Simulation summary

According to harmonic transition-state theory on RPBE//rev-vdW-DF2, the reaction of adsorbed MoO(NH<sub>2</sub>)Cl<sub>3</sub> with adsorbed H to produce adsorbed MoO(NH<sub>2</sub>)Cl<sub>2</sub> and HCl on the Mo/N-terminated (001) surface of β-Mo<sub>2</sub>N (remark: close to its periodic image, so may depend on the cell's size; probably too high; only an estimate, as no saddle converged) has a log10 of the forward rate constant in s⁻¹ at 200 °C, per site at unit coverages of -1.4, a log10 of the forward rate constant in s⁻¹ at 300 °C, per site at unit coverages of 1.4, a log10 of the forward rate constant in s⁻¹ at 400 °C, per site at unit coverages of 3.4 and a log10 k<sub>b</sub> (s⁻¹ per site, unit coverages) at 300 °C of 10.7.
According to ωB97M-V//ωB97X-D3(BJ), the InBr<sub>2</sub> + Br⁻ channel of DEA to gaseous InBr<sub>3</sub> (remark: not checked against measurements) has a thermochemical threshold E<sub>th</sub>(0 K) of -0.13 eV.